Ga2Zn2Ag4Mg [C2/m, No. 12] was studied in r2SCAN, where its partial DOS of Ag 4d states at EF per eV and Ag atom equals 0.047, its partial DOS of Zn 3d states at EF per eV and Zn atom equals 0.006, its partial DOS of Ga 4s states at EF per eV and Ga atom equals 0.098 and its partial DOS of Ga 4p states at EF per eV and Ga atom equals 0.38.
Within r2SCAN, ScMgZrTi [P4mm] is found to have a partial DOS of Sc 3d states at EF per eV and Sc atom of 0.92, a partial DOS of Zr 4d states at EF per eV and Zr atom of 0.73 and a partial DOS of Ti 3d states at EF per eV and Ti atom of 0.70.
Sc8As3Se4S [R-3m] was studied in r2SCAN, where its partial DOS of Sc 3d states at EF per eV and Sc atom equals 0.76, its partial DOS of As 4s states at EF per eV and As atom equals 0.004, its partial DOS of As 4p states at EF per eV and As atom equals 0.059, its partial DOS of Se 4p states at EF per eV and Se atom equals 0.068 and its partial DOS of S 3p states at EF per eV and S atom equals 0.035.
Within r2SCAN, Rh2La3Si4 [C2/m, No. 12] is found to have a partial DOS of La 5d states at EF per eV and La atom of 0.73, a partial DOS of La 4f states at EF per eV and La atom of 0.074, a partial DOS of Rh 4d states at EF per eV and Rh atom of 0.51 and a partial DOS of Si 3p states at EF per eV and Si atom of 0.41.